rock-salt MgSe [#225] by r2SCAN+rVV10 => volumetric mass density 4.23 g/cm^3, ΔE vs. competing phases -719 meV per atom, energy of cohesion 3.73 eV atom⁻¹ [experimental value: density 4.2 g/cm³ (rock salt); MgSe (phase not stated): cohesive energy 662 kJ/mol (heats of formation)]
tungsten molybdenum oxide WMoO4 [#65] by harmonic phonons (r2SCAN+U, with PBEsol+U's Born charges) => minimum Γ-point optical phonon frequency using r2SCAN with a Hubbard U correction (imaginary modes negative) 84 cm-1, highest Γ-point phonon frequency without LO-TO splitting (r2SCAN+U) 772 cm-1, r2SCAN+U frequency of the lowest cell-doubling zone-boundary phonon (imaginary modes listed as negative) 46 cm-1, frequency of the most unstable phonon mode from r²SCAN+U (negative, or 0 if all modes are stable) 0 cm-1, maximum phonon frequency ω_max calculated with r²SCAN+U 783 cm-1, average phonon frequency (r2SCAN+U) 383 cm-1
Ni2Ge3O8 [#12] by HSE06 hybrid DFT => calculated E_g^dir 4.24 eV, volumetric mass density 5.80 g/cm^3, ΔE vs. competing phases 67 meV per atom
Mg4Hg4Si8P15N [#1] by r2SCANh => calculated E_g 2.00 eV
yttrium iridium germanide YIrGe [#62], face: (1 0 1), rich: Ge by r2SCAN meta-GGA => surface energy γ of the energetically favored (101) termination at the germanium-rich limit 1.14 J m-2
magnesium zinc sulfide MgZnS2 [#115], (100) surface by band alignment (HSE06, as a correction to r2SCAN+rVV10) (remark: from the mean of two faces 0.7 eV apart) => height of the HSE06 conduction band edge above the water reduction level at pH 7 0.91 eV, HSE06 driving force for water oxidation at pH 7 1.73 eV, lesser of the H₂ and O₂ evolution margins in neutral water at the lowest-energy facet with the HSE06 hybrid functional 0.91 eV
zirconium tantalum nitride Zr4TaN4 [#87], (100) surface by r2SCAN+rVV10 => work function 3.06 eV
silver zinc gallium telluride AgZnGaTe3 [#9] by r2SCAN+rVV10 => ΔE_f -0.36 eV atom⁻¹